4H-SiC in P63mc, Ti on Si's site next to interstitial C, 4H polytype, charge -1, spin 1/2, on the quasi-cubic site of Si, about Cs symmetry, nucleus: C with 1 C at 1.38 Å, 1 Si at 1.71 Å and 1 Ti at 1.91 Å, part of the defect and with the most spin / r2SCAN on HSE06 geometries (remark: in a test radical the isotropic part was over 25% off the all-electron value) / carbon-13 contact hyperfine coupling: 84.7 MHz / b(¹³C) (where A∥ = a + 2b): 47.9 MHz
cubic diamond (C), W at a substitutional site, charge +1, spin 1/2, about D2d symmetry, nucleus: C with 4 C at 1.53 to 1.56 Å, 2.97 Å from the atom with the most spin, mean of 4 alike / PBEsol on HSE06 geometries / carbon-13 contact hyperfine coupling: -1.41 MHz / b(¹³C) (where A∥ = a + 2b): 0.53 MHz / net unpaired spin inside the atomic Voronoi polyhedron: 0.000 electrons